Simulation summary

[DFT (r2SCAN)] Ta₂FeRu₅B₂ [#127]: Ta-5d N(EF) per eV per Ta atom = 0.43, Fe-3d N(EF) per eV per Fe atom = 0.30, Ru-4d N(EF) per eV per Ru atom = 0.35, B-2p N(EF) per eV per B atom = 0.072
[DFT (r2SCAN)] Ti2WSi6 [C222]: Ti-3d N(EF) per eV per Ti atom = 0.58, W-5d N(EF) per eV per W atom = 0.45, Si-3p N(EF) per eV per Si atom = 0.077